Calculated properties

formula  system  method  remark  result
pristine Rh(111) surface  reaction F* + H* → HF (ligand's removal by adsorbed hydrogen; following HF → F* + H*), 0.99 nm² cell  transition-state theory on rev-vdW-DF2//r2SCAN+rVV10  not checked against measurements; its electronic state is in doubt; r2SCAN+rVV10's magnetism here may be an artefact  log10 of the rate constant of crossing the barrier in s⁻¹ (100 °C) 3.9; log10 of the rate constant of crossing the barrier in s⁻¹ (200 °C) 5.9; log10 of the rate constant of crossing the barrier in s⁻¹ (300 °C) 7.3; log10 of the rate constant of crossing the barrier in s⁻¹ (400 °C) 8.2
adsorbate-free amorphous InGaZnO4  reaction HfCl3* → HfCl2* + Cl* (further dissociation; following HfCl4 → HfCl3* + Cl*; the grafted Hf is bonded to three O of the surface), 1.16 nm² cell  transition-state theory on r2SCAN+rVV10  not checked against measurements; one patch of a glass that a learned potential made; other bonds change too  log10 of the rate constant of crossing the barrier in s⁻¹ (100 °C) 7.8; log10 of the rate constant of crossing the barrier in s⁻¹ (200 °C) 8.7; log10 of the rate constant of crossing the barrier in s⁻¹ (300 °C) 9.2; log10 of the rate constant of crossing the barrier in s⁻¹ (400 °C) 9.6
hydrogen-passivated silicon (110) surface  reaction SnCl2(g) + H* → SnHCl2* (insertion in a surface bond) at a surface Si atom, 1.25 nm² cell  transition-state theory on rev-vdW-DF2//r2SCAN+rVV10  not checked against measurements  log10 of the rate constant of crossing the barrier in s⁻¹ (from the adsorbed state, 800 °C) 4.8; log10 of the rate constant of crossing the barrier in s⁻¹ (from the adsorbed state, 1000 °C) 6.0
silanol-terminated SiO2(101) in the α-cristobalite structure, α_OH = 4.9 OH/nm² (single silanols only)  reaction O-Mo(NMe2)3* → O-MoH(NMe2)2* + MeN=CH2 (β-hydride elimination; following O-H* + Mo(NMe2)4 → O-Mo(NMe2)3* + HNMe2; the grafted Mo is bonded to one O of the surface), 1.63 nm² cell  transition-state theory on ωB97M-V//r2SCAN+rVV10  not checked against measurements; the products lie above the transition state  log10 of the rate constant of crossing the barrier in s⁻¹ (100 °C) -2.2; log10 of the rate constant of crossing the barrier in s⁻¹ (200 °C) 0.9; log10 of the rate constant of crossing the barrier in s⁻¹ (300 °C) 2.9; log10 of the rate constant of crossing the barrier in s⁻¹ (400 °C) 4.4
H-terminated Si(001)-(2×1) except at the reaction site  reaction BH2* + H* → BH* + H2(g) (elimination from an adsorbed fragment; the group's H leaves with the other site's H) at the two atoms of one dimer (Ge-BH2 and Ge-H), 2.36 nm² cell  transition-state theory on RPBE//r2SCAN+rVV10  not checked against measurements; other bonds change too; the surface rearranged as it relaxed  log10 of the rate constant of crossing the barrier in s⁻¹ (from the start of the path, 400 °C) 3.9; log10 of the rate constant of crossing the barrier in s⁻¹ (from the start of the path, 600 °C) 6.4; log10 of the rate constant of crossing the barrier in s⁻¹ (from the start of the path, 800 °C) 8.0; log10 of the rate constant of crossing the barrier in s⁻¹ (from the start of the path, 1000 °C) 9.1
hydroxylated anatase TiO2(001) carrying 4.7 singly coordinated OH per nm²  etch step *Ti + *OH + HF(g) + HF(g) → *Ti-F + HF(g) + H2O(g) (HF turning OH into H2O, with a second HF as the proton's relay), 1.28 nm² cell  transition-state theory on ωB97M-V//r2SCAN+rVV10  not checked against measurements; the products lie above the transition state  log10 of the rate constant of crossing the barrier in s⁻¹ (from the adsorbed state, 25 °C) 5.3; log10 of the rate constant of crossing the barrier in s⁻¹ (from the adsorbed state, 250 °C) 8.0; log10 of the rate constant of crossing the barrier in s⁻¹ (from the adsorbed state, 600 °C) 9.4
otherwise hydrogen-covered GaN (0001) face with a single Sc atom incorporated at the closest equivalent outermost-layer site not directly bonded to the reaction center  reaction NH2* + H* → NH3(g) (recombinative desorption) at two neighbouring top atoms (Ga-NH2 and Ga-H), H on three top atoms in four, 1.05 nm² cell  transition-state theory on r2SCAN+rVV10  this method missed its lab check on barriers; the products lie above the transition state; the surface rearranged as it relaxed  log10 of the rate constant of crossing the barrier in s⁻¹ (700 °C) 2.0; log10 of the rate constant of crossing the barrier in s⁻¹ (900 °C) 4.0; log10 of the rate constant of crossing the barrier in s⁻¹ (1100 °C) 5.4
hydroxylated α-Al2O3(0001) surface (15.3 bridging OH nm⁻²)  reaction O-H* + (O)2MoF4* → (O)3MoF3* + HF (later ligand exchange; following O-H* + MoF6 → O-MoF5* + HF and then O-H* + O-MoF5* → (O)2MoF4* + HF; the grafted Mo is bonded to two O and one OH of the surface), 1.37 nm² cell  transition-state theory on rev-vdW-DF2//r2SCAN+rVV10  r2SCAN+rVV10 missed its lab check on barriers; the products lie above the transition state  log10 of the rate constant of crossing the barrier in s⁻¹ (100 °C) 5.4; log10 of the rate constant of crossing the barrier in s⁻¹ (200 °C) 7.0; log10 of the rate constant of crossing the barrier in s⁻¹ (300 °C) 8.1; log10 of the rate constant of crossing the barrier in s⁻¹ (400 °C) 8.8
bare wurtzite ZnO(10-10)  ligand transfer O* + NbCl5 → O-NbCl4* + Cl*, which hands Cl to a top Zn atom (originally bonded to 3 O), 1.34 nm² cell  transition-state theory on ωB97M-V//r2SCAN+rVV10  not checked against measurements; a higher saddle may lie on the way  log10 of the rate constant of crossing the barrier in s⁻¹ (from the adsorbed state, 150 °C) 10.9; log10 of the rate constant of crossing the barrier in s⁻¹ (from the adsorbed state, 250 °C) 11.3; log10 of the rate constant of crossing the barrier in s⁻¹ (from the adsorbed state, 350 °C) 11.6
β-Si3N4(0001) with 6.0 NH2 and 6.0 NH per nm²  reaction Hf-N-H* + WF6 → Hf-N-WF5* + HF (next cycle's ligand exchange; following N-H* + HfCl4 → N-HfCl3* + HCl and then N-HfCl3* + NH3 → N-HfCl2(NH2)* + HCl and then N-HfCl2(NH2)* + NH3 → N-HfCl(NH2)2* + HCl and then N-HfCl(NH2)2* + NH3 → N-Hf(NH2)3* + HCl; the grafted Hf is bonded to one N and two NH2 of the surface), 1.50 nm² cell  transition-state theory on RPBE//r2SCAN+rVV10  r2SCAN+rVV10 missed its lab check on barriers; other bonds change too  log10 of the rate constant of crossing the barrier in s⁻¹ (from an intermediate, 100 °C) 5.3; log10 of the rate constant of crossing the barrier in s⁻¹ (from an intermediate, 200 °C) 7.0; log10 of the rate constant of crossing the barrier in s⁻¹ (from an intermediate, 300 °C) 8.2; log10 of the rate constant of crossing the barrier in s⁻¹ (from an intermediate, 400 °C) 9.0
RuAl(110) with 4.0 F per nm² on its terrace  etch step *AlF2 + *F → AlF3(g) (the Al is an adatom, and takes F from the terrace), 1.00 nm² cell  transition-state theory on rev-vdW-DF2//r2SCAN+rVV10  not checked against measurements; its electronic state is in doubt; r2SCAN+rVV10's magnetism here may be an artefact; the products lie above the transition state  log10 of the rate constant of crossing the barrier in s⁻¹ (25 °C) 7.6; log10 of the rate constant of crossing the barrier in s⁻¹ (250 °C) 9.9; log10 of the rate constant of crossing the barrier in s⁻¹ (600 °C) 11.2
Ge(110), with one H on each top Ge atom  etch step (*Ge)(*GeH)2GeH + HF(g) + HF(g) → (*Ge)(*GeH)2GeF + HF(g) + H2(g) (HF replacing H, with a second HF as the proton's relay), 1.36 nm² cell  transition-state theory on HSE06-D3(BJ)//r2SCAN+rVV10 with a ωB97M-V cluster correction  r2SCAN+rVV10 missed its lab check on barriers  log10 of the rate constant of crossing the barrier in s⁻¹ (from the adsorbed state, 25 °C) -12.2; log10 of the rate constant of crossing the barrier in s⁻¹ (from the adsorbed state, 250 °C) -2.0; log10 of the rate constant of crossing the barrier in s⁻¹ (from the adsorbed state, 600 °C) 3.3